Computed values

r2SCAN on r2SCAN+rVV10 geometries gives one H2 molecule in SnO2 (amorphous) (at the minimum-energy site of one simulation cell, centre 2.7 Å from the closest atom of the guest-free glass, closest contact H···O = 2.45 Å) (remark: not checked against measurements; a learned potential made the glass; for the intact gas, which may also react with the glass) a solution energy (from the free gas, negative if bound) of -0.02 eV.
DFT-r2SCAN gives BN in the cubic F-43m structure with 1.56% of the N atoms replaced by C (1.3×10²¹ cm⁻³) (non-SOC calculation, ordered array of charge-neutral dopants, undoped r2SCAN cell parameters, dopant point group 3m) (remark: not checked against measurements; another form is close in energy, and other methods may prefer it; other states lie between the host-like edges) a calculated change in the band gap on doping (between the host-like band edges) of -0.052 eV.
ωB97X-D3(BJ) gives the gas-phase protolysis Hf(N(CH3)2)3Cp + HI → Hf(N(CH3)2)3I + CpH a Hf-I distance (new bond in the first product) of 2.74 Å, a Hf-I Mayer bond order (new bond in the first product) of 0.99, a Hirshfeld charge on the Hf in the first product of 0.60 e, a H-C distance (new bond in the second product) of 1.11 Å and a H-C Mayer bond order (new bond in the second product) of 0.92.
LAK on r2SCAN geometries gives an O atom (bonded to 1 Ga and 2 Zn; 3.33 Å from the defect) at an O vacancy holding one H (charge -1; as H on metal; the missing O was bonded to 4 Zn; nearest metals Zn at 1.8 Å, Zn at 1.8 Å, Zn at 2.0 Å, Zn at 2.2 Å and Ga at 3.1 Å) in a-Ga-Zn-O (cation ratio Ga:Zn = 1:2) (remark: such values missed their lab check; a learned potential made the glass; it may ionize in a larger cell; metals trap two of the electrons, and in HSE06 such forms are almost never as stable as charge +1) a quadrupole coupling C_Q of ¹⁷O of 2.84 MHz.
a mean-field microkinetic model on rev-vdW-DF2 (worse than guessing on published processes) gives MoSi2 growth on Si-terminated h-MoSi2(10-11) by thermal ALD with sequential MoBr4 and SiH3Cl pulses (doses: 10 Pa for 2 s then 100 Pa for 10 s, with 5 s purges) (remark: this model missed its lab check; growth from the precursor alone may be false; some by-products' volatility is assumed; saturation is unsure, as dense layers rebuild the surface; no growth of MoSi2, with solid MoBr2 favoured; that may be false, as this functional puts deposition too far uphill; not yet steady) a net Mo growth per cycle (100 °C) of 0.014 atoms/nm² and a net Si growth per cycle (100 °C) of 0.00 atoms/nm².
DFT-HSE06 predicts that C on Al's site in luzonite Ga3AlAs4 (space group P-43m) (an ordered alloy) (remark: a charge may not be stable; this method missed its lab check) has a transition level above valence band (+1/0) of 1.31 eV, a transition level below conduction band (+1/0) of 0.36 eV, a transition level above valence band (0/-1) of 1.33 eV and a transition level below conduction band (0/-1) of 0.34 eV.
LAK on r2SCAN geometries gives an O atom (bonded to 1 In and 3 Zn; 3.64 Å from the defect) at interstitial H (charge -1; as a hydroxyl; nearest metals In at 2.6 Å, Zn at 2.7 Å, In at 2.7 Å, Zn at 2.9 Å and Zn at 2.9 Å) in a-In-Zn-O (cation ratio In:Zn = 1:3) (remark: such values missed their lab check; a learned potential made the glass; it may ionize in a larger cell; metals trap two of the electrons, and in HSE06 such forms are almost never as stable as charge +1; includes a lasting rearrangement of the glass) a quadrupole coupling C_Q of ¹⁷O of -2.20 MHz.
DFT-r2SCAN gives the metal atom (of those within 4 Å) whose 1s level changes most at an O vacancy (charge +2) in a-In-Zn-O (cation ratio In:Zn = 5:1) (remark: such values missed their lab check, which had only other elements; a learned potential made the glass; some sites aren't minima in HSE06; some sites include a lasting rearrangement of the glass) a size of the quadrupole coupling C_Q of ¹¹⁵In (mean over 28 sites where that is In) of 257 MHz, a size of the quadrupole coupling C_Q of ¹¹⁵In (lowest of 28 sites where that is In) of 91 MHz, a size of the quadrupole coupling C_Q of ¹¹⁵In (highest of 28 sites where that is In) of 498 MHz, a scatter (1σ) of the size of the quadrupole coupling C_Q of ¹¹⁵In (over 28 sites where that is In) of 91 MHz, a size of the quadrupole coupling C_Q of ¹¹⁵In (mean over the 6 sites where it's bonded to 4 O) of 341 MHz and a size of the quadrupole coupling C_Q of ¹¹⁵In (mean over the 18 sites where it's bonded to 5 O) of 237 MHz.
CCSD(T)//ωB97X-D3(BJ) predicts that the gas-phase ion-pair formation e⁻ + WOF4(AsH3) → WF4(AsH3)⁺ + O⁻ + e⁻ (remark: not checked against measurements; some of this molecule's thresholds have a large triples correction) has a thermochemical threshold energy at 0 K of 13.62 eV.
harmonic transition-state theory on rev-vdW-DF2 predicts that the reaction Ni(EtCp)2* → Ni(EtCp)* + (EtCp)* on Al/Ni-terminated NiAl(110) precovered with 2.4 (EtCp) per nm² (1.64 nm² surface supercell) (remark: this method missed its lab check on clean surfaces' barriers; the layer rearranges into a higher form than its reference, and a lower one may exist; the search may have missed a lower arrangement of the layer; DFT didn't follow the whole path; the saddle is mainly another motion than the bond's breaking; may be too fast, as any rise to the separated fragments isn't counted) has a log10 of the forward rate constant in s⁻¹ (200 °C) of -12.4, a log10 of the forward rate constant in s⁻¹ (300 °C) of -8.2, a log10 of the forward rate constant in s⁻¹ (400 °C) of -5.3 and a log10 of the reaction probability per collision from the gas (300 °C, if the layer doesn't block it) of -19.9.
DFT-r2SCAN predicts that SiGe (F-43m) with V on 1.56% of the Si sites (3.7×10²⁰ cm⁻³) (ordered alloy, periodic array of neutral dopants, at the undoped r2SCAN lattice, no spin-orbit coupling) (remark: not checked against measurements) has a Fermi level below the valence band edge of 0.146 eV and a Fermi level below the conduction band edge of 0.973 eV.
RPBE//rev-vdW-DF2 gives the loss of one H atom from adsorbed H2O2 to the Mo(110) surface, leaving OOH* and H*, at a PF3 precoverage of 3.6 per nm² (1.12 nm² surface supercell) (remark: only an estimate, as no saddle converged; a reactant or product has no intact minimum) an energy of the transition state relative to the gas-phase reactant of -0.24 eV.
r2SCAN+rVV10//rev-vdW-DF2 predicts that bond scission RuO4* → RuO3* + O* on Ru/Si-terminated CsCl-structure RuSi(110) bearing 16.5 Ru per nm² (0.97 nm² surface supercell) (remark: the same calculation in rev-vdW-DF2 missed its lab check on clean surfaces' barriers; the surface itself rearranges; the program warned about an electronic state) has an energy of the transition state relative to the gas-phase reactant of -7.67 eV and an energy of the transition state less that on the clean surface, both relative to the gas of -3.12 eV.
DFT-r2SCAN predicts that Zr at the Σ7 (321)[-111] symmetric tilt grain boundary in fcc Cu (substituting on the most open Cu site, one solute atom per 0.96 nm²) (remark: this method missed its lab check) has a segregation energy from a substitutional site in bulk Cu (negative if bound) of -1.26 eV.
harmonic transition-state theory on r2SCAN+rVV10//rev-vdW-DF2 gives the cleavage of HI* to H* + I* on Ir(111) with a preadsorbed Cl adlayer of areal density 7.8 nm⁻² (1.03 nm² surface supercell) (remark: the same calculation in rev-vdW-DF2 missed its lab check on clean surfaces' barriers; the search may have missed a lower arrangement of the layer; any barrier to entering the layer is left out) a log10 of the reaction probability per collision from the gas (300 °C, if the layer doesn't block it) of -0.9.
DFT-r2SCAN predicts that a Zn atom (bonded to 4 O; to 3 O without the defect; 2.44 Å from the defect) at an O vacancy holding two H (charge +2; as one H on metal and a hydroxyl; the missing O was bonded to 3 Ga; nearest metals Ga at 1.8 Å, Ga at 1.8 Å, Ga at 2.5 Å, Ga at 3.3 Å and Ga at 3.4 Å) in a-Ga-Zn-O (cation ratio Ga:Zn = 5:1) (remark: such values missed their lab check; a learned potential made the glass) has a quadrupole coupling C_Q of ⁶⁷Zn of 30.4 MHz and a field-gradient asymmetry η of 0.85.
DFT-HSE06 gives Mg on Hf's site next to Ta on Hf's site in HfO2 (space group Pca21) (in its lowest form at each charge) (remark: the supercell may bias an open shell's anisotropy; its two charges lie on unlike sites or axes; not checked against measurements) a transition level above the valence band top at a hydrostatic volume change of -1.5% (-1/-2) of 5.079 eV, a transition level above the valence band top at a hydrostatic volume change of +1.5% (-1/-2) of 4.950 eV, a transition level above the valence band top at -2% biaxial strain in the (001) plane (-1/-2) of 5.096 eV, a transition level above the valence band top at +2% biaxial strain in the (001) plane (-1/-2) of 4.934 eV, a transition level above the valence band top at -1% strain under uniaxial stress along [100] (-1/-2) of 4.993 eV and a transition level above the valence band top at +1% strain under uniaxial stress along [100] (-1/-2) of 5.030 eV.
HSE06 ΔSCF on r2SCAN+rVV10 geometries gives an F atom (bonded to N; one of 3 alike) of intact adsorbed NF3 on bare monoclinic ZrO2(-111) (coverage 0.75 per nm²) (remark: its lab check passed, but had no case like this; at best metastable, as a reacted form is lower; less sure, as electrons probably drifted into a level that the hole pulls down) a core-level F 1s binding energy (from the vacuum level of the adsorbate-free surface, calibrated to one measured line) of 694.06 eV.
DFT-r2SCAN gives an additional Ir atom dissolved in a-SiC:H (42% H) (electron chemical potential at midgap) (remark: not checked against measurements; the glass is a bond-switching model; no lower charge was tried) a most stable charge state of -1 e.
BEEF-vdW on rev-vdW-DF2 geometries predicts that an ordered monolayer of the amine C12H27N (R-NH2 → RNH2*, R = dodecyl) on bare WC(0001), ending in W (remark: this kind of calculation missed its lab check) has a packing density with the lowest energy per molecule (out of 3.9, 4.55 and 5.47) of 4.55 molecules/nm².
r2SCAN+rVV10 predicts that a free-standing (100) film of 6 cation layers cut from β (C2/m) Ga2O3 (indexed on a 12.2 × 3.0 × 5.8 Å cell, 2×1 cell, bare, doped with 1 Al for Ga per 35 Å² cell, dopants in the middle layers) (remark: not checked against measurements) has a mean effective coordination number of Al of 5.9, a mean bond length of Al of 1.925 Å, a mean Bader charge of Al of 2.53 e and a mean change in the bond vectors far from the dopants of 0.00 Å.
CCSD(T) with measured sublimation enthalpies and rev-vdW-DF2's formation energy of the solid gives the reaction 5 MoCl4(g) + 29/3 SiH3N(CH3)2(g) → Mo5Si3(s) + 20/3 SiHCl3(g) + 29/3 CH3NCH2(g) + 16 H2(g) a reaction enthalpy at 298 K of -9.84 eV.
r2SCAN+rVV10 predicts that S-covered ZrN(100) at a coverage of 2.4 S atoms/nm², starting from the clean surface (surface unit cell of 0.84 nm²) has a number of broken back bonds in the cell of 0.
HSE06 ΔSCF on r2SCAN+rVV10 geometries predicts that a C atom (in C5H7O2, which has no bond to the surface; bonded to H and 2 C) of reacted acetylacetone (enol) (split into C5H7O2 (with no bond to the surface) and H (on O)) on (111) facet of MgO, hydroxylated to 13.1 bridging OH per nm² (1.09 nm⁻² coverage) (remark: other products may be lower) has a core-level C 1s binding energy (from the vacuum level of the adsorbate-free surface, calibrated to one measured line) of 287.41 eV.